Computed values

Q: What does WC give for Ba2PtIrSb2 in P-6m2?
A: The volume is 28.7 Å3/atom.

Q: What does hybrid DFT (HSE06) give for hexagonal lutetium silver oxide LuAgO2 in P63/mmc, hexagonal?
A: The C33 is 282.2 GPa, the C44 is 11.32 GPa and the polycrystalline Poisson's ratio ν (Hill average) is 0.367.

Task: estimate the rVV10 result for orthorhombic carbon disulphide (CS2) in Cmce, orthorhombic (P = 3 GPa) (remark: doubtful).
Answer: CBM effective mass 0.96 m_e

Q: What does hybrid DFT (HSE06) give for trigonal strontium magnesium iron oxide Sr3MgFe2O9 in P-3m1, trigonal ((0001) plane strained biaxially by -1.5%)?
A: The calculated band gap is 1.27 eV.

Task: estimate the SCAN result for orthorhombic Mg8SeTe7 in Pmm2, orthorhombic (+4.5% strain along the [010] axis, no transverse cell relaxation).
Answer: orientationally averaged effective hole mass (harmonic average) 0.492 m_e, energy difference ΔE with respect to the unstrained lattice 12.01 meV atom⁻¹ and uniaxial stress (+ tensile, − compressive) 2.595 GPa

Task: estimate the DFT (PBEsol) result for Sr2CaIrO6 in P21/c (remark: not the ground state).
Answer: magnetic moment 0.28 μB per atom

Task: estimate the mBEEF result for tetragonal palladium silver telluride Pd5Ag2Te in I4mm, tetragonal.
Answer: mean density of states in a window of roughly ±0.2 eV centred on E_F 0.435 states/eV per atom

Task: estimate the DFT (r2SCAN) result for cubic Ta-Cu compound TaCu2 in Fd-3m, cubic.
Answer: polycrystalline Poisson's ratio ν (Hill average) 0.379, longitudinal sound speed in the polycrystalline material 4.522 km/s, v_t (polycrystal) 2.000 km/s and θ_D from elastic constants 282.1 K